Calculated properties

| Formula | Symmetry | Case | Theory | Remark | Result |
|---|---|---|---|---|---|
| the reactant complex of the gas-phase oxidative addition PtCl2(CO)2 + H2O → PtH(OH)Cl2(CO)2 | - | singlet | PBE0-D3(BJ)//ωB97X-D3(BJ) | not checked against measurements | enthalpy at 298 K relative to the separated reactants -19.7 kJ/mol |
| gas-phase dissociation Cl2 → Cl + Cl | - | parent molecule: chlorine | PBE0-D3(BJ)//ωB97X-D3(BJ) | not checked against measurements | bond dissociation energy at 0 K 2.49 eV |
| pair of neutral Fe and Lu atoms in vacuum | - | lowest-energy state found, zero impact parameter, as a function of c.m. collision energy | scalar-relativistic ωB97M-V | not checked against measurements | distance of closest approach (at 1000 eV) 0.629 Å; distance of closest approach (at 3000 eV) 0.4562 Å |
| RhCl(PF3)2 + SiH2Cl2 → Rh(SiH2Cl)Cl2(PF3)2 (gas phase, oxidative addition) | - | - | transition-state theory with Eckart tunneling on ωB97M-V//ωB97X-D3(BJ) | this method missed its lab check on rates; overstated, as the saddle lies below the reactants; may be far slower at low pressure | log10 of the reaction probability per collision (100 °C, high-pressure limit) -1.6; log10 of the reaction probability per collision (200 °C, high-pressure limit) -2.6; log10 of the reaction probability per collision (300 °C, high-pressure limit) -3.3; log10 of the reaction probability per collision (400 °C, high-pressure limit) -3.7 |
| ferroelectric Pca2_1 Hf0.5Zr0.5O2(001) film sandwiched between Mo(110) electrodes under short-circuit conditions | - | 8 cation planes thick, ordered alloy, bcc Mo strained to fit the film, abrupt single-domain model, polarization counted from cubic fluorite, polarized from bottom to top, with one O vacancy in the outermost layer at the bottom interface, one per 79 Å², neutral cell | r²SCAN+rVV10 | not checked against measurements | distance from the emptied site to the nearest Zr (after relaxation) 2.28 Å; distance from the emptied site to the nearest O (after relaxation) 2.46 Å; distance from the emptied site to the nearest Mo (after relaxation) 1.94 Å; distance from the emptied site to the nearest Hf (after relaxation) 2.19 Å |
| a-Si3N4 slab terminated by NH2 (4.3 nm⁻²) and NH (4.3 nm⁻²) | - | reaction N-H* + MoCl5 → N-MoCl4* + HCl at a full inhibitor layer of acetic acid (bound by AcOH + NH2* → C2H3O2* + NH3; 4.3 per nm²), 10 Pa gas pressure, 1.16 nm² cell | transition-state theory on optB88-vdW//r²SCAN+rVV10 | not checked against measurements; its edge-sharing tetrahedra may be unusually reactive; one patch of a glass that a learned potential made; the by-product is still bonded; the slab has a lower form; with estimated vibrations | Arrhenius activation energy of desorption of the gaseous product (400 °C) 0.40 eV; log10 of the rate constant of desorption of the gaseous product in s⁻¹ (400 °C) 13.0 |
| amorphous Ga-Zn oxide (Ga:Zn = 1:5) | - | Zn atom (bonded to 4 O; 3.74 Å from the defect) at interstitial H (charge -1; as a hydroxyl; nearest metals Zn at 2.4 Å, Zn at 2.4 Å, Zn at 2.6 Å, Zn at 2.6 Å and Zn at 2.7 Å) | r2SCAN meta-GGA | not checked against measurements; a learned potential made the glass; metals trap two of the electrons, and in HSE06 such forms are almost never as stable as charge +1; includes a lasting rearrangement of the glass; without the cell's charged background, about 0.2 eV higher per unit of positive charge; with the core hole its sign may differ | initial-state Zn 1s binding-energy shift (relative to its element's mean in the defect-free film) 0.08 eV; initial-state Zn 1s binding-energy shift (relative to the same atom without the defect) 0.20 eV |
| aqueous half-reaction [SnF3(OH)3]²⁻ + 2 H⁺ + 2 e⁻ ⇌ [SnF3(OH)]²⁻ + 2 H2O | - | - | r²SCAN-D4/SMD//B3LYP-D4 with 12 explicit outer waters | the method's mean absolute error on like measurements is 0.30 V | standard reduction potential vs SHE -0.02 V |
| wurtzite GaN co-doped with Be (16.7% of cation sites) and Zr (16.7% of cation sites) | - | cell and ions relaxed to zero stress, single Ga32Be8Zr8N48 SQS cell | HSE06 hybrid DFT | not checked against measurements | longitudinal sound speed along c at open circuit 7.39 km/s |
| amorphous In-Ga-Zn oxide (In:Ga:Zn = 4:1:1) | - | Ga atom (with a share of the trapped electrons; neighbours O at 1.88, 1.88 and 1.90 Å; nearest metal In at 2.77 Å; 1.32 Å from the defect) at an O vacancy (charge 0; the missing O was bonded to 2 In, 1 Ga and 1 Zn; nearest metals Ga at 1.3 Å, In at 2.0 Å, In at 2.4 Å, Zn at 2.5 Å and In at 3.5 Å) | LAK on r²SCAN geometries | such values missed their lab check; a learned potential made the glass | quadrupole coupling C_Q of ⁷¹Ga -11.0 MHz; field-gradient asymmetry η 0.44 |
| Mo | Im-3m | [01-1]-oriented step edge, as found on vicinal surfaces inclined toward (111), on the (211) face, unreconstructed, monatomic step, from vicinal (322), terrace width 9.0 Å | r²SCAN+rVV10 on rescaled PBEsol geometries | rough, as it depends on the slab's thickness; such dipoles came out smaller than the few measured ones | step dipole moment per period (positive if it lowers the work function) 0.129 D |
| C at the Σ5 (210)[001] symmetric tilt grain boundary in fcc Rh | - | most stable site, one solute atom per 0.81 nm² | r2SCAN meta-GGA | - | shortest C-Rh distance from the solute 2.00 Å; Bader charge of the C solute -0.59 e; Voronoi volume of the C solute 9.3 Å³ |
| Ti-for-Al substitution at the (10-10) 180° domain wall of wurtzite-structure AlN | - | IDB* zigzag wall, q = +1, 93 Å² of wall per defect, wall kept planar as it moves | HSE06 on r²SCAN+rVV10 geometries | not checked against measurements | barrier for the same area of wall without the defect 3.071 eV |
| amorphous In-Ga-Zn oxide (In:Ga:Zn = 1:2:1) | - | Zn atom (bonded to 4 O; 3.98 Å from the defect) at an O vacancy (charge +2; the missing O was bonded to 2 Ga and 1 Zn; nearest metals Zn at 2.2 Å, Ga at 2.3 Å, Ga at 2.6 Å, Zn at 3.3 Å and Zn at 3.5 Å) | LAK on r²SCAN geometries | such values missed their lab check; a learned potential made the glass | quadrupole coupling C_Q of ⁶⁷Zn -19.8 MHz |
| amorphous phase of SrTiO3 | - | reaction Sr-O + H2O → Sr-OH + H-O of one molecule with one Sr-O bond, one representative site: d(Sr–O) = 2.59 Å, attacked Sr neighbors 7 O, leaving O neighbors 1 Ti + 3 Sr, ∠Sr–O–X = 89°, 97°, 110° from this bond | r²SCAN on r²SCAN+rVV10 geometries | not checked against measurements; a learned potential made the glass; other bonds change too; the search is unsure in glasses with a metal | energy of the molecule beside the bond before it reacts (relative to the free gas and the empty glass) 0.09 eV |
| gallium zinc oxide (amorphous, 5 Ga per 1 Zn) | - | H atom (of a hydroxyl; nearest O at 0.974 and 2.06 Å; its O has Ga at 1.88 Å (which has 4 O), Ga at 1.99 Å (5 O)) at an O vacancy holding two H (charge +2; as one H on metal and a hydroxyl; the missing O was bonded to 3 Ga; nearest metals Ga at 1.8 Å, Ga at 1.9 Å, Ga at 2.2 Å, Ga at 3.4 Å and Ga at 3.7 Å) | HSE06 on r²SCAN geometries | such values missed their lab check, which had only other elements; a learned potential made the glass | quadrupole coupling C_Q of ²H 0.269 MHz; field-gradient asymmetry η 0.06 |
| gas-phase dissociative electron attachment e⁻ + Hf(iPr)Cl3 → Hf(iPr)Cl2⁻ + Cl | - | - | B2GP-PLYP-D3(BJ)//ωB97X-D3(BJ) | not checked against measurements | thermochemical threshold energy at 0 K 4.49 eV |
| Sn + Sn system (two neutral atoms in free space) | - | lowest-energy state found, separate α and β spatial orbitals | scalar-relativistic Hartree-Fock | unlike r2SCAN's | net number of unpaired spins (0.35 Å apart) 2; net number of unpaired spins (0.4 Å apart) 2; net number of unpaired spins (0.45 Å apart) 2; net number of unpaired spins (0.6 Å apart) 4; net number of unpaired spins (0.9 Å apart) 2; net number of unpaired spins (2 Å apart) 2 |
| low-density a-InGaZnO4 (ρ = 4.75 g/cm³) | - | Zn atom (bonded to 4 O; to 3 O without the defect; 3.87 Å from the defect) at an O vacancy (charge +2; the missing O was bonded to 3 In; nearest metals In at 2.3 Å, In at 2.5 Å, In at 2.7 Å, Ga at 3.2 Å and Ga at 3.6 Å) | HSE06 on r²SCAN geometries | such values missed their lab check; a learned potential made the glass | quadrupole coupling C_Q of ⁶⁷Zn -30.4 MHz |
| CH3N(CH3)CHO adsorbed on Cu(111) | - | - | r²SCAN+rVV10//rev-vdW-DF2 | the same calculation in rev-vdW-DF2 missed its lab check on binding energies | harmonic free energy of adsorption at 10 Pa (200 °C) 0.37 eV; harmonic free energy of adsorption at 10 Pa (300 °C) 0.61 eV; harmonic free energy of adsorption at 10 Pa (400 °C) 0.85 eV |
| electron-induced heterolytic cleavage ScH3 → ScH2⁺ + H⁻ in the gas phase | - | - | r²SCAN-D4//ωB97X-D3(BJ) | not checked against measurements; a ground state's spin is unsure | thermochemical threshold energy at 0 K 8.95 eV |
| HfSiO4 | I41/amd | B on Si's site next to interstitial H, charge 0, C1 symmetry, local vibrational mode: the 2nd highest of 4 | r2SCAN meta-GGA | its lab check passed, but had no case like this | isotope shift of the harmonic wavenumber (¹⁰B in place of ¹¹B at the defect's B) 41.0 cm-1 |
| α-cristobalite SiO2(101) surface with 4.9 single silanol groups per nm² | - | band of the rock of CH3 bonded to N (the 3rd highest in wavenumber of 5 such; 2 modes per cell) at the reacting site after the step O-H* + SiMe2(NMe2)2 → O-SiMe(NMe2)2* + CH4, 1.6 nm² supercell | r²SCAN+rVV10 | such values missed their lab check in r2SCAN+rVV10; the product may have lower forms | harmonic wavenumber (intensity-weighted mean) 1174 cm-1; harmonic wavenumber with D in place of H 941 cm-1 |
| gas-phase dissociation BCl2(NMe3) → BCl(NMe3) + Cl | - | - | ωB97M-V//ωB97X-D3(BJ) | not checked against measurements | bond dissociation energy at 0 K 4.30 eV |